Calculated properties

[LDA] tetragonal (P42/nmc) ZrO2 with V on 12.5% of the cation sites and N on 6.25% of the anion sites, stress-free, one quasi-random Zr28V4O60N4 cell (remark: not checked against measurements; the tetragonal cell is distorted, and is tetragonal only on average): minimum pseudocubic lattice parameter = 5.004 Å, middle pseudocubic lattice parameter = 5.017 Å, longest cell edge in the pseudocubic setting = 5.174 Å
[HSE06] hexagonal La2O3, point defect H_O, on the 1a site with 6 La + 6 O neighbours at a mean 2.94 Å (remark: this charge state isn't settled): d_min(H–La), q = -1 = 2.79 Å, off-centre displacement of the H atom at charge -1 = 0.00 Å
[r2SCAN+rVV10] Y/Nb co-doped tetragonal HfO2 (P42/nmc) with 12.5% Y and 12.5% Nb on the cation sites, stress-free, one quasi-random Hf24Y4Nb4O64 cell (remark: this method missed its lab check; the tetragonal cell is distorted, and is tetragonal only on average): direction-averaged clamped-strain static permittivity = 37.0, lowest principal static dielectric constant at constant strain = 21.7, middle principal static relative permittivity at fixed strain = 41.0, largest eigenvalue of the static dielectric tensor at fixed strain = 48.4
[HSE06 on r2SCAN+rVV10 geometries] 5-layer stack of WSe2 in AbA BaB CbC BcB CbC stacking, sites lettered from the bottom, anions in capitals (remark: not checked against measurements): vacuum-aligned VBM at Γ (upper-side vacuum) = -5.226 eV, layer 1 contribution to the VBM (layers counted from the bottom) = 10 %, layer 2 contribution to the VBM (layers counted from the bottom) = 36 %, layer 3 contribution to the VBM (layers counted from the bottom) = 34 %, layer 4 contribution to the VBM (layers counted from the bottom) = 17 %, layer 5 contribution to the VBM (layers counted from the bottom) = 3 %